Calculated properties

When Ni2 Rh1 Ta1 in P4/mmm is calculated with r2SCAN meta-GGA, the elastic constant (C11) is 386 GPa, the elastic constant (C12) is 213 GPa, the elastic constant (C13) is 185 GPa, the elastic constant (C33) is 365 GPa, the elastic constant (C44) is 154 GPa and the elastic constant (C66) is 148 GPa. We ran r²SCAN+U on orthorhombic Ni3(AsO4)2 and found that its bulk over shear modulus is 1.98, its longitudinal sound speed is 6.77 km/s, its transverse sound speed is 3.72 km/s, its mean sound speed is 4.15 km/s, its Debye temperature is 564 K and its minimum lattice thermal conductivity is 1.6 W/(m K).